DFT results

- zinc telluride (ZnTe), uniaxial strain ε = +3% along [111]: HSE06 theoretical direct band gap 2.077 eV [measured: unstrained ZnTe (cubic, F-43m): band gap 2.26 eV (300 K)]
- ordered Sc0.5Al0.5N [P-4m2], biaxial ε∥ = -2.4%, (001) plane: PBE0 theoretical direct band gap 5.111 eV